- Y2SeBr2 [R-3m]: r²SCAN+rVV10 electronic density of states at the Fermi level N(E_F) 0.38 per eV per atom
- monoclinic ScHf2TiP4 [P2/m, no. 10]: r²SCAN EFG tensor eigenvalue V_zz for Sc -0.26 ×10²¹ V/m², EFG asymmetry parameter η at the Sc site 0.63, absolute value of eQV_zz/h at the scandium nucleus 1.39 MHz, highest pure quadrupole resonance frequency of scandium 0.285 MHz, EFG tensor eigenvalue V_zz for Ti -0.81 ×10²¹ V/m², EFG asymmetry parameter η at the Ti site 0.01
- monoclinic PdSnAs [P21/c, no. 14]: r²SCAN interband ε_2 at 0.5 eV 48, interband ε_2 at 0.75 eV 36, interband ε_2 at 1 eV 28, interband ε_2 at 1.25 eV 26, interband ε_2 at 1.5 eV 27, interband ε_2 at 2 eV 28
- orthorhombic Zr2Al3 [Fdd2, no. 43]: r²SCAN real part of the dielectric constant at a wavelength of 633 nm 3.1, dielectric loss factor ε″ at 633 nm wavelength 21
- hexagonal YbCuSi [P63/mmc, no. 194]: r²SCAN electronic density of states at the Fermi level N(E_F) 1.56 per eV per atom
- Ba6AgN [R-3]: r²SCAN magnetic moment on the silver atom 0.06 μB, magnetic moment on the nitrogen atom 0.03 μB
- orthorhombic Pa2NiSi3 [Pmm2, no. 25]: r²SCAN reflectance at 450 nm 47 %, reflectance at 550 nm 49 %, reflectance at 633 nm 52 %, reflectance at 650 nm 52 %
- hexagonal Sc3AuGa5 [P-62m, no. 189]: r²SCAN (remark: metallic, and in good metals electrons carry most of the heat) B/G 1.60, longitudinal wave velocity 5.14 km/s, shear sound velocity 3.00 km/s, mean sound velocity v_m 3.33 km/s, characteristic Debye temperature Θ 380 K, minimum lattice thermal conductivity 0.91 W/(m K)